Simulation summary

We ran LDA (VWN) on Zn3Ga2Se6 (R3, #146) (+2% equibiaxial strain in (10-10)) and found that its hole conductivity effective mass (directional harmonic mean) is 0.348 mₑ. We ran rVV10 on RuN3O3I (P6_3mc, #186) (using the RuN3O3Br cell parameters) (remark: doubtful) and found that its hole conductivity effective mass (directional harmonic mean) is 2.663 mₑ. We ran DFT-LDA on Mg3CdF8 (Cmmm, #65) (remark: doubtful) and found that its hole conductivity effective mass (directional harmonic mean) is 1.524 mₑ. When Cs4Au2AsP (Amm2) (-1.6% uniaxial strain along [100]) is calculated with r2SCAN meta-GGA, the hole conductivity effective mass (directional harmonic mean) is 0.927 mₑ, the E_strained − E_unstrained is 0.470 meV per atom and the uniaxial stress σ (positive in tension) is -0.230 GPa.